PBE0-D3(BJ)/SMD//B3LYP-D4 gives H3O⁺-assisted cleavage of the Ge–Si bond by HF in water for the Ge(SiH3)3-SiH3 cluster model of SiGe (reactants plus 3 explicit H2O, preformed etchant complex conc. 1 M, direct non-adduct route) (remark: this method missed its lab check; the change with temperature is unreliable; a lower path may exist; ωB97M-V's barriers for Ge and SiGe are far above those from measured etch rates) a decadic logarithm of the Eyring–Polanyi rate per bond in s⁻¹ at 80 °C with the pre-formed etchant complex at 1 mol dm⁻³ of -18.2.